We ran r2SCAN-D4//ωB97X-D3(BJ) on the gas-phase dissociative ionization e⁻ + SiHMe2 → SiHMe + CH3⁺ + 2 e⁻ (remark: not checked against measurements) and found that its 0 K thermochemical limit for the reaction is 13.02 eV.

When the gas-phase dissociative ionization e⁻ + TiF4(C2H4) → TiF4⁺ + C2H4 + 2 e⁻ is calculated with B2GP-PLYP-D3(BJ)//ωB97X-D3(BJ) (remark: not checked against measurements), the 0 K thermochemical limit for the reaction is 14.56 eV.

When the gas-phase dissociative ionization e⁻ + WCl5(NHMe2) → WCl4(NHMe2)⁺ + Cl + 2 e⁻ is calculated with B2GP-PLYP-D3(BJ)//ωB97X-D3(BJ) (remark: not checked against measurements), the 0 K thermochemical limit for the reaction is 10.13 eV.

We ran ωB97M-V//ωB97X-D3(BJ) on the gas-phase DI process e⁻ + WO2(NH2)2 → 2e⁻ + WO2(NH2)⁺ + NH2 (remark: not checked against measurements) and found that its 0 K thermochemical limit for the reaction is 13.05 eV.

When the gas-phase dissociative ionization e⁻ + BMe(OtBu) → BMe⁺ + OtBu + 2 e⁻ is calculated with CCSD(T)//ωB97X-D3(BJ) (remark: not checked against measurements), the 0 K thermochemical limit for the reaction is 13.54 eV.

When the gas-phase ion-pair formation e⁻ + MoCp2Me2 → MoCpMe2⁺ + Cp⁻ + e⁻ is calculated with r2SCAN-D4//ωB97X-D3(BJ) (remark: not checked against measurements; a ground state's spin is unsure), the 0 K thermochemical limit for the reaction is 7.79 eV.

We ran ωB97M-V//ωB97X-D3(BJ) on the gas-phase ion-pair formation e⁻ + GeH2(GeH3) → GeH2⁻ + GeH3⁺ + e⁻ (remark: not checked against measurements) and found that its 0 K thermochemical limit for the reaction is 8.69 eV.

When the gas-phase dissociative electron attachment e⁻ + AsO2Cl → AsOCl + O⁻ is calculated with PBE0-D3(BJ)//ωB97X-D3(BJ) (remark: not checked against measurements), the 0 K thermochemical limit for the reaction is 1.38 eV.

When the gas-phase dissociative ionization e⁻ + MnCp → Mn⁺ + Cp + 2 e⁻ is calculated with B2GP-PLYP-D3(BJ)//ωB97X-D3(BJ) (remark: not checked against measurements), the 0 K thermochemical limit for the reaction is 9.72 eV.

When the gas-phase ion-pair formation e⁻ + In(allyl)Me → In(allyl)⁺ + CH3⁻ + e⁻ is calculated with B2GP-PLYP-D3(BJ)//ωB97X-D3(BJ) (remark: not checked against measurements), the 0 K thermochemical limit for the reaction is 7.61 eV.

We ran PBE0-D3(BJ)//ωB97X-D3(BJ) on the dissociative attachment process e + WSF2 → F + WSF⁻ in the gas phase (remark: not checked against measurements; a ground state's spin is unsure) and found that its 0 K thermochemical limit for the reaction is 4.06 eV.

We ran CCSD(T)//ωB97X-D3(BJ) on the gas-phase dissociative ionization e⁻ + B(SiMe3)Cl2 → BCl2⁺ + SiMe3 + 2 e⁻ (remark: not checked against measurements) and found that its 0 K thermochemical limit for the reaction is 11.21 eV.

We ran PBE0-D3(BJ)//ωB97X-D3(BJ) on the gas-phase dissociative electron attachment e⁻ + GaMe2(PH3) → GaMe2⁻ + PH3 (remark: not checked against measurements) and found that its 0 K thermochemical limit for the reaction is -0.52 eV.

We ran PBE0-D3(BJ)//ωB97X-D3(BJ) on the gas-phase dissociative ionization e⁻ + n-C5H12 → CH3CH2CHCH2CH3 + H⁺ + 2 e⁻ (parent molecule: pentane) and found that its 0 K thermochemical limit for the reaction is 17.62 eV.

We ran r2SCAN-D4//ωB97X-D3(BJ) on the gas-phase dissociative ionization e⁻ + SiH3(SiMe3) → SiH3 + SiMe3⁺ + 2 e⁻ (remark: not checked against measurements) and found that its 0 K thermochemical limit for the reaction is 9.40 eV.

When the gas-phase dissociative ionization e⁻ + MoMe → Mo⁺ + CH3 + 2 e⁻ is calculated with B2GP-PLYP-D3(BJ)//ωB97X-D3(BJ) (remark: not checked against measurements), the 0 K thermochemical limit for the reaction is 9.07 eV.

When the gas-phase dissociative electron attachment e⁻ + BH2(OH) → BH(OH)⁻ + H is calculated with CCSD(T)//ωB97X-D3(BJ) (remark: not checked against measurements), the 0 K thermochemical limit for the reaction is 4.30 eV.

When the dipolar dissociation (DD) channel e⁻ + HfOCl2 → Cl⁻ + [HfOCl]⁺ + e⁻ (gas phase) is calculated with B2GP-PLYP-D3(BJ)//ωB97X-D3(BJ) (remark: not checked against measurements), the 0 K thermochemical limit for the reaction is 9.09 eV.

When the gas-phase dissociative ionization e⁻ + nHexNH2 → CH3CH2CH2CH2CH2CH2 + NH2⁺ + 2 e⁻ (parent molecule: hexylamine) is calculated with r2SCAN-D4//ωB97X-D3(BJ), the 0 K thermochemical limit for the reaction is 14.34 eV.

When the electron-induced heterolytic dissociation Zn(GeH3)Cl → ZnCl⁻ + GeH3⁺ in the gas phase is calculated with CCSD(T)//ωB97X-D3(BJ) (remark: not checked against measurements), the 0 K thermochemical limit for the reaction is 8.87 eV.

When the dipolar dissociation (DD) channel e⁻ + AsCl2Br → Br⁻ + [AsCl2]⁺ + e⁻ (gas phase) is calculated with CCSD(T)//ωB97X-D3(BJ) (remark: not checked against measurements), the 0 K thermochemical limit for the reaction is 7.88 eV.

When the gas-phase dissociative electron attachment e⁻ + Ta(NtBu)H → TaH⁻ + NtBu is calculated with r2SCAN-D4//ωB97X-D3(BJ) (remark: not checked against measurements; a ground state's spin is unsure; lacks the spin-orbit correction), the 0 K thermochemical limit for the reaction is 5.33 eV.

When the gas-phase dissociative ionization e⁻ + CF3CHFCF3 → CF3CHF + CF3⁺ + 2 e⁻ (parent molecule: 1,1,1,2,3,3,3-heptafluoropropane) is calculated with ωB97M-V//ωB97X-D3(BJ), the 0 K thermochemical limit for the reaction is 12.92 eV.

When the gas-phase ion-pair formation e⁻ + SiMe → Si⁺ + CH3⁻ + e⁻ is calculated with PBE0-D3(BJ)//ωB97X-D3(BJ) (remark: not checked against measurements), the 0 K thermochemical limit for the reaction is 11.23 eV.

We ran B2GP-PLYP-D3(BJ)//ωB97X-D3(BJ) on dissociative ionization of gaseous WOI into WI + O⁺ + 2 e⁻ by electron impact (remark: not checked against measurements) and found that its 0 K thermochemical limit for the reaction is 21.35 eV.

When the SbH2⁺ + I + 2e⁻ channel in electron ionization of gaseous SbH2I is calculated with CCSD(T)//ωB97X-D3(BJ) (remark: not checked against measurements), the 0 K thermochemical limit for the reaction is 10.62 eV.

We ran CCSD(T)//ωB97X-D3(BJ) on the gas-phase dissociative electron attachment e⁻ + CCl3O → CCl3 + O⁻ (parent molecule: trichloromethoxy radical) (remark: not checked against measurements) and found that its 0 K thermochemical limit for the reaction is 2.19 eV.

We ran r2SCAN-D4//ωB97X-D3(BJ) on electron-induced dipolar dissociation (DD) of an isolated AsI molecule into As⁺ and I⁻ (remark: not checked against measurements; an atom's spin-orbit lowering may be too small) and found that its 0 K thermochemical limit for the reaction is 9.22 eV.

When Ru atom loss on electron ionization of gas-phase Ru(O2CH) (giving rearranged O2CH⁺ + 2e⁻) is calculated with PBE0-D3(BJ)//ωB97X-D3(BJ) (remark: not checked against measurements; an atom's spin-orbit lowering may be too small), the 0 K thermochemical limit for the reaction is 11.21 eV.

When the CHFCl + H⁻ channel of DEA to gaseous CH2FCl is calculated with r2SCAN-D4//ωB97X-D3(BJ) (remark: not checked against measurements), the 0 K thermochemical limit for the reaction is 3.27 eV.

When the gas-phase ion-pair formation e⁻ + TiCp(OMe)2 → TiCp(OMe)⁺ + OCH3⁻ + e⁻ is calculated with r2SCAN-D4//ωB97X-D3(BJ) (remark: not checked against measurements), the 0 K thermochemical limit for the reaction is 8.95 eV.

We ran PBE0-D3(BJ)//ωB97X-D3(BJ) on C2H3⁻ formation by dissociative electron capture in gaseous SiH2(vinyl) with loss of neutral SiH2 (remark: not checked against measurements) and found that its 0 K thermochemical limit for the reaction is 2.83 eV.